Calculated properties

| Crystal | Symmetry | Case | Theory | Result |
|---|---|---|---|---|
| RbAgHfTe$_3$ (010) surface | P2$_1$/m | 6.3 Å film | LDA | calculated E$_g$ 0.00 eV |
| ordered TaW$_{1.5}$Mo$_{0.5}$ (010) surface | Cmm2 | 4.5 Å film | optB88-vdW | electron work function 4.83 eV |
| Sc$_2$InN$_3$ | Immm | - | PBEsol | average volume per atom 11.7 Å³ per atom |
| Pt$_3$Se$_4$Te$_2$ | P$\bar{3}$m1 | point defect V$_{\mathrm{Pt}}^{×}$ (next to 3 Se and 3 Te), 36-atom cell | PBE+D3(BJ) | average outward displacement of the defect's nearest neighbors 0.020 Å; largest atomic shift in the host crystal 0.206 Å |